## Mg6TiO8 (Fm-3m)
rigid-ion Morse (force field) results
lowest q = 0 optical phonon frequency ν_opt (minus sign if imaginary): 156.1 cm⁻¹

## KBa2BiO (P4/mmm)
MACE-MPA-0 (machine-learned potential) results
lowest q = 0 optical phonon frequency ν_opt (minus sign if imaginary): -94.36 cm⁻¹

## ordered Ba0.75Sr0.25C2 (C2), under +3.6% shear between [100] and [010]
PET-OMAD-S+D3(BJ) (machine-learned potential) results
lowest q = 0 optical phonon frequency ν_opt (minus sign if imaginary): 45.90 cm⁻¹

## Hf2WRu (P4/mmm)
PBEsol results
lowest q = 0 optical phonon frequency ν_opt (minus sign if imaginary): 105.0 cm⁻¹
phonon-limited basal-plane resistivity at 300 K: 9.122 micro-ohm cm
phonon-limited resistivity along the c axis at 300 K: 10.77 micro-ohm cm
λ: 0.413
electronic mean free path at T = 300 K: 8.686 nm